Q: What does rev-vdW-DF2 on r2SCAN+rVV10 geometries give for the reaction P=O + HCl → P(Cl)-OH of one molecule with one P=O bond in borophosphosilicate glass with a 3:2:14 molar ratio of boron to phosphorus to silicon (model composition Si28B6P4O75) (at one representative 1.45 Å bond, attacked P with P–O bond lengths of 1.45, 1.56, 1.56 and 1.58 Å, double-bonded O bound to 1 P) (remark: barely checked against measurements; the glass is a bond-switching model; probably about 0.2 eV too low, to judge by coupled cluster on molecules)?
A: The activation barrier (from the molecule's lowest state beside the bond) is 1.27 eV.

Task: estimate the PBEsol on HSE06 geometries result for a S atom occupying an O lattice site complexed with a Ta atom occupying a Hf lattice site in monoclinic HfO2 (charge 0, spin 1/2, on the O site with 3 Hf at a mean 2.08 Å, about C1 symmetry, nucleus: Ta with 6 O at 2.08 to 2.21 Å and 1 S at 2.32 Å, part of the defect and with the most spin).
Answer: net spin on the atom (in its Voronoi cell) 0.544 electrons

Q: What does HSE give for a Ca atom occupying a Ga lattice site complexed with a missing O atom in beta-Ga2O3 (Ga site with 6 O neighbours at a mean 2.00 Å and O site with 3 Ga neighbours at a mean 1.87 Å, magnetic moment 1 μ_B at q = 0 and 0 μ_B at q = -1, metastable configuration at q = 0) (remark: one charge is never the lowest (negative U); such energies were too low in their lab check)?
A: The vertical emission energy if radiative (electron capture at charge 0) is 0.50 eV and the vertical photoionization energy (electron release from charge -1) is 3.28 eV.

Task: estimate the LAK on r2SCAN geometries result for the F-43m ZnTe host with lithium incorporated at 1.56% of the zinc lattice positions (2.8×10²⁰ cm⁻³) (periodic impurity array (q = 0), undoped r2SCAN+rVV10 latt. params., w/o SOC) (remark: not checked against measurements).
Answer: calculated band gap of the undoped host 2.135 eV

Q: What does HSE give for a P atom occupying a Si lattice site complexed with an Y atom occupying a Zr lattice site in ZrSiO4 in No. 141 (ground-state configuration in each charge state) (remark: the supercell may bias an open shell's anisotropy; not checked against measurements)?
A: The lowest principal value of the elastic dipole (positive if it expands the crystal) (charge +1, Fermi level at the valence band top) is 5.6 eV, the middle principal value of the elastic dipole (positive if it expands the crystal) (charge +1, Fermi level at the valence band top) is 10.4 eV and the highest principal value of the elastic dipole (positive if it expands the crystal) (charge +1, Fermi level at the valence band top) is 13.6 eV.

Task: estimate the ωB97X-D3(BJ) result for an intermediate of the gas-phase ligand exchange Pt(CH2CHCH2)2 + Si2H6 → PtH(CH2CHCH2) + CH2CHCH2SiH2SiH3 (singlet, whose only reacting bonds are the old Pt-C and the new Pt-H).
Answer: entropy at 298 K and 1 bar relative to the separated reactants -151.9 J/(mol K), Pt-Si distance (additional bond between the two reactants) 2.33 Å, Pt-Si Mayer bond order (additional bond between the two reactants) 0.83 and total Hirshfeld charge on the first reactant's atoms 0.22 e

Task: estimate the LAK on r2SCAN geometries result for an In atom (neighbours O at 2.11, 2.16, 2.17, 2.18, 2.29 and 2.30 Å; nearest metal Zn at 3.25 Å; 5.13 Å from the defect) at an O vacancy with one H 2.3 Å away (charge 0; as H on metal; the missing O was bonded to 3 In and 1 Zn; the metals nearest to the vacant site are In at 1.9 Å, In at 2.0 Å, In at 2.7 Å, Zn at 2.7 Å and In at 3.4 Å) in amorphous indium gallium zinc oxide with an atomic ratio of In:Ga:Zn = 5:1:3 (remark: a learned potential made the glass; the structure isn't a minimum in HSE06; this form is never the stable one in HSE06).
Answer: net s spin on the atom (in its PAW sphere) 0.002 electrons, net p spin on the atom (in its PAW sphere) 0.002 electrons and net d spin on the atom (in its PAW sphere) 0.001 electrons

Task: estimate the harmonic transition-state theory on r2SCAN+rVV10//rev-vdW-DF2 result for the loss of one O atom from adsorbed CCHCHCHCO to the Rh(100) surface, leaving CCHCHCHC* and O* (remark: the same calculation in rev-vdW-DF2 missed its lab check on barriers).
Answer: log10 of the forward rate constant in s⁻¹ (200 °C) 1.6, log10 of the forward rate constant in s⁻¹ (300 °C) 3.7, log10 of the forward rate constant in s⁻¹ (400 °C) 5.1 and log10 of the backward rate constant in s⁻¹ (300 °C, per site at unit coverages) 0.5

Q: What does GGA-PBEsol give for Ti5 cluster on Pt(111) (lowest-energy isomer identified, without surface reaction) (remark: the same calculation in r2SCAN+rVV10 missed its lab check; a larger cell may hold a lower, longer shape)?
A: The binding energy per atom against isolated adatoms (positive if bound) is -0.81 eV, the energy per atom relative to the bulk metal is -0.72 eV and the binding energy per atom against free atoms (positive if bound) is 6.55 eV.

Task: estimate the ωB97X-D3(BJ) result for the gas-phase oxidative addition Rh(hfac)(CO)2 + H2 → RhH2(hfac)(CO)2 (hfac: hexafluoroacetylacetonate).
Answer: reaction entropy at 298 K and 1 bar -115.0 J/(mol K)

Q: What does ωB97X-D3(BJ) give for the first-order saddle point of the gas-phase OAT reaction Ir(CH2CHCH2)(CO)3 + N2O -> IrO(CH2CHCH2)(CO)3 + N2 (singlet pathway, elementary step 2 of 2)?
A: The N-O distance (bond that the reaction breaks) is 3.14 Å, the N-O Mayer bond order (bond that the reaction breaks) is 0.00, the Ir-O distance (bond that the reaction forms) is 1.85 Å and the Ir-O Mayer bond order (bond that the reaction forms) is 1.24.

Task: estimate the optB88-vdW//rev-vdW-DF2 result for the reaction TiBr4* + H* → TiBr3* + HBr* on Al-terminated γ-TiAl(110) precovered with 8.8 H per nm² (surface cell area 1.37 nm²) (remark: the same calculation in rev-vdW-DF2 missed its lab check on clean surfaces' barriers; the layer rearranges into a higher form than its reference, and a lower one may exist; the path's real top is probably higher; only an estimate, as no saddle converged; the clean surface's value is doubtful).
Answer: energy of the transition state less that on the clean surface, both relative to the gas 0.65 eV